Within HSE06, Ga-site Mn neighboring Ga-site Mg in wurtzite gallium nitride (P6<sub>3</sub>mc, no. 186) (charge +1, spin 1, about Cs symmetry, nucleus: Ga with 4 N at 1.92 to 2.04 Å, 3.2 Å from the atom with the most spin, mean of 2 alike) (remark: the isotropic part lacks core polarization) is found to have a smallest-magnitude principal value of the ⁶⁹Ga hyperfine tensor of 24.2 MHz, a gallium-69 hyperfine parameter along the principal axis of second-strongest coupling of 24.4 MHz and a principal value of A(⁶⁹Ga) with the greatest magnitude of 29.8 MHz.